{"formula": "MgHfN2", "sg": "R-3m", "xc": "r2SCAN", "modulus of rigidity (G) [GPa]": 144, "Young modulus [GPa]": 347, "Poisson's ratio": 0.21, "crystallographic density Dx [g cm⁻³]": 8.54, "K [GPa]": 195, "A^U": 0.68}